First-principles data

Q: What does r2SCAN, Reuss's bound at 300 K give for Re4Os5B [#187]?
A: The Reuss bulk modulus at 300 K by r2SCAN is 397.0 GPa.

Q: What does r2SCAN+rVV10 give for TiPt3Sb5 [#4]?
A: The volume is 22.2 Å³/atom.

Q: What does r2SCAN+U+rVV10 give for HgMn2UO6 [#146]?
A: The shear modulus is 19 GPa and the Young's modulus is 55 GPa.

Q: What does DFT-r2SCAN give for Mn2FeIr [#123]?
A: The energy of formation is -0.25 eV/atom.

Task: estimate the DFT-r2SCAN result for NiCu3 [Pm-3m].
Answer: density 9.30 g/cm³, energy above competing phases 32 meV/atom, cohesive energy 4.05 eV/atom and states at Fermi level 0.47 per eV per atom

Q: What does DFT-r2SCAN give for Ag3B2 [P-1]?
A: The density is 8.59 g/cm³, the energy above competing phases is 96 meV/atom, the cohesive energy is 4.10 eV/atom and the states at Fermi level is 0.19 per eV per atom.

Q: What does r2SCAN+U give for the (0001) surface of Mg2FeRuO6 [R3]?
A: The surface energy is 1.35 J/m2.

Q: What does DFT-r2SCAN give for ScAl3O6 [#33]?
A: The net moment is 0.00 μB/atom.

Q: What does DFT-r2SCAN give for MnPd2Zn [#51]?
A: The spin polarisation of a current along its best direction is 25 %, the largest altermagnetic splitting is 1.17 eV, the mean altermagnetic splitting is 0.124 eV and the lead of the best altermagnetic order over the best other is 8.5 meV per magnetic atom.

Task: estimate the DFT-r2SCAN result for AlGe3MoN5 [#1].
Answer: density 5.53 g/cm³, energy above competing phases 18 meV/atom, cohesive energy 5.00 eV/atom and states at Fermi level 0.04 per eV per atom

Q: What does DFT-r2SCAN give for Cu2GeO5 [#6] (remark: the magnetic order is undecided)?
A: The largest atomic moment is 0.67 μB, the magnetisation is 0.05 T and the lead of parallel spins over the best other order is -47 meV per magnetic atom.

Q: What does a device simulation on DFT inputs give for Rb7K2Pt2C4I5 [#12] (light: sun, lifetime: 1, gap: HSE06, bands: semilocal, hole mobility: 1) (remark: with an input set by hand)?
A: The mobility of holes in the cell is 1.0 cm²/(V s).

Q: What does DFT-r2SCAN give for Cs6LiTl5Sn7 [Cm]?
A: The volume is 41.3 Å³/atom.

Q: What does DFT-r2SCAN give for NaRh2NbO6 [#148]?
A: The density is 5.82 g/cm³, the energy above competing phases is 119 meV/atom and the cohesive energy is 5.24 eV/atom.

Task: estimate the vdW-DF-cx result for GaSe [#31].
Answer: theoretical band gap 0.86 eV
Measurements on GaSe (phase not stated) find a band gap of 2.0 eV.

Task: estimate the DFT-r2SCAN result for Fe4OTe5 [#26].
Answer: largest atomic moment 3.37 μB, magnetisation 0.00 T and lead of parallel spins over the best other order -390 meV per magnetic atom

Q: What does LDA against the same mixture relaxed again give for AgNOF4 [P21/c] (compare: mixture)?
A: The energy in LDA above the mixture of its competing phases is -44 meV per atom.

Task: estimate the r2SCAN+rVV10 result for CoInIrS4 [#13].
Answer: energy of formation -0.57 eV/atom

Q: What does DFT-r2SCAN give for AlMo4N5 [I4/mmm]?
A: The net moment is 0.00 μB/atom.

Q: What does DFT-r2SCAN give for Ga2MoO5 [P21/c]?
A: The volume is 10.1 Å³/atom.

Q: What does r2SCAN+rVV10 give for MgPdInSb3 [P3m1]?
A: The density is 6.33 g/cm³, the energy above competing phases is 80 meV/atom, the cohesive energy is 3.20 eV/atom and the states at Fermi level is 0.36 per eV per atom.

Q: What does DFT-r2SCAN give for Li2MnO2 (112) [#122]?
A: The surface energy is 0.38 J/m2.

Q: What does DFT-r2SCAN give for Ca4MgNiSi2 (301) [#140] (no spin)?
A: The work function is 2.99 eV.

Task: estimate the DFT-PBEsol result for Li7Sc8Cu8BeGa6Al [#160].
Answer: energy of formation -0.38 eV/atom